First-principles data

Within LAK on r2SCAN geometries, an O atom (bonded to 2 In and 1 Zn; 2.91 Å from the defect) at an O vacancy (charge 0; the missing O was bonded to 2 In, 1 Ga and 1 Zn; nearest metals In at 1.8 Å, Zn at 1.9 Å, Ga at 2.2 Å, In at 2.7 Å and Zn at 3.2 Å) in amorphous InGaZnO4 (remark: such values missed their lab check; a learned potential made the glass) is found to have a C_Q(¹⁷O) of 4.84 MHz.